Relaxed structures from a DFT study of the aqueous half-reaction [TiF3(OH)2]⁻ + e⁻ ⇌ [TiF3(OH)2]²⁻

They can include metastable forms and fragments. Learned potentials proposed many of the starting structures.

A dissolved species (3 F, 2 H, 2 O and 1 Ti atoms, charge -2, doublet), relaxed in B3LYP-D4 in a continuum of water:
8
pbc="F F F"
Ti -0.334 0.278 -0.027
F -0.14 -1.015 1.503
F -1.929 0.988 0.717
F -0.468 1.535 -1.584
O 1.455 0.99 0.376
O -0.277 -1.235 -1.283
H 1.868 0.546 1.132
H -0.175 -2.088 -0.833

A dissolved species (3 F, 4 H, 3 O and 1 Ti atoms, charge -2, doublet), relaxed in B3LYP-D4 in a continuum of water:
11
pbc="F F F"
Ti -0.451 -0.379 0.562
F -1.002 1.206 1.549
F -0.591 -1.636 2.077
F -2.391 -0.705 0.05
O 1.523 -0.079 1.025
O -0.334 1.263 -1.164
O 0.028 -1.635 -0.899
H -0.086 2.136 -0.819
H 1.98 0.552 0.45
H 0.979 -1.777 -1.003
H 0.344 1.055 -1.827

A dissolved species (3 F, 2 H, 2 O and 1 Ti atoms, charge -2, doublet), relaxed in B3LYP-D4 in a continuum of water:
8
pbc="F F F"
Ti 0.033 -0.364 0.116
F 0.185 -2.165 0.698
F -1.32 -0.885 -1.273
F 1.382 0.232 1.479
O 1.142 0.435 -1.3
O -1.26 0.915 0.867
H 0.712 0.387 -2.167
H -0.874 1.445 1.581

A dissolved species (3 F, 2 H, 2 O and 1 Ti atoms, charge -2, doublet), relaxed in B3LYP-D4 in a continuum of water:
8
pbc="F F F"
Ti 0.336 -0.351 0
F 0.731 -0.57 1.857
F 0.762 -2.31 -0.283
F 1.433 0.066 -1.509
O -1.546 -0.715 -0.444
O -0.17 1.608 0.261
H -2.1 0.08 -0.405
H 0.555 2.193 0.523

A dissolved species (3 F, 4 H, 3 O and 1 Ti atoms, charge -2, doublet), relaxed in B3LYP-D4 in a continuum of water:
11
pbc="F F F"
Ti -0.426 -0.374 0.474
F -1.019 0.603 2.147
F -0.279 -2.066 1.44
F -2.255 -0.383 -0.121
O 1.415 0.392 0.809
O -0.31 1.819 -0.63
O 0.232 -1.232 -1.253
H -0.212 1.726 -1.59
H 2.106 0.001 0.255
H 0.149 -2.196 -1.267
H 0.599 1.71 -0.266

A dissolved species with 12 outer waters (3 F, 26 H, 14 O and 1 Ti atoms, charge -2, doublet), relaxed in B3LYP-D4 in a continuum of water:
44
pbc="F F F"
Ti -0.804 0.322 1.005
F -0.735 -0.796 2.695
F -2.001 1.555 1.829
F -0.811 1.454 -0.671
O 1.125 0.719 1.234
O -1.202 -1.236 -0.038
H 1.518 0.347 2.039
H -1.101 -2.118 0.377
O 1.044 4.94 -0.774
H 0.295 4.537 -1.27
H 1.53 4.172 -0.395
O -0.95 -1.819 -2.618
H -0.421 -2.63 -2.645
H -1.063 -1.618 -1.64
O 2.407 -0.594 -0.767
H 1.874 -0.315 -1.544
H 1.978 -0.1 -0.018
O -1.073 3.684 -2.118
H -0.689 3.372 -2.968
H -1.055 2.881 -1.548
O 1.992 -3.016 0.34
H 2.735 -3.598 0.125
H 2.148 -2.17 -0.161
O 1.582 -2.148 3.025
H 0.73 -1.666 2.929
H 1.781 -2.464 2.119
O -2.941 -2.039 3.398
H -2.071 -1.622 3.169
H -2.86 -2.294 4.329
O -0.575 -3.863 0.845
H -0.891 -4.454 0.146
H 0.358 -3.657 0.603
O 2.488 2.811 0.309
H 3.055 2.428 -0.377
H 1.967 2.035 0.667
O -4.232 0.437 2.99
H -3.47 0.898 2.581
H -3.876 -0.459 3.183
O 0.608 0.445 -2.689
H 0.097 -0.385 -2.845
H 0.12 0.86 -1.936
O 0.1 2.515 -4.407
H 0.945 2.929 -4.638
H 0.343 1.718 -3.871

A dissolved species with 12 outer waters (3 F, 26 H, 14 O and 1 Ti atoms, charge -2, doublet), relaxed in B3LYP-D4 in a continuum of water:
44
pbc="F F F"
Ti -0.389 1.037 0.124
F -0.596 -0.269 1.706
F -1.851 2.039 0.781
F -0.238 2.279 -1.437
O 1.505 1.188 0.536
O -0.758 -0.486 -1.08
H 1.735 0.981 1.462
H -0.88 -1.327 -0.613
O 2.714 -1.069 -0.556
H 2.344 -0.225 -0.2
H 2.289 -1.152 -1.437
O -4.001 -2.376 -0.623
H -3.769 -1.626 -1.214
H -3.588 -2.144 0.235
O 2.645 -2.147 3.378
H 2.338 -2.725 4.091
H 2.066 -2.363 2.602
O -2.875 -1.596 1.839
H -2.901 -2.141 2.639
H -1.989 -1.155 1.836
O 1.139 -0.991 -2.865
H 0.36 -0.834 -2.251
H 0.872 -1.696 -3.472
O 1.041 -2.442 1.182
H 0.404 -1.721 1.372
H 1.65 -2.04 0.514
O 1.209 4.526 -0.936
H 0.562 3.807 -1.105
H 2.056 4.032 -0.934
O -3.173 -0.193 -2.21
H -2.245 -0.263 -1.851
H -3.096 -0.404 -3.153
O 1.658 1.72 -3.268
H 1.58 0.741 -3.284
H 0.925 1.982 -2.666
O 1.439 0.399 3.392
H 0.611 0.147 2.929
H 1.92 -0.453 3.485
O 3.262 2.521 -1.053
H 2.692 2.041 -0.399
H 2.886 2.231 -1.912
O -4.233 0.857 1.497
H -3.889 -0.042 1.681
H -3.428 1.351 1.238
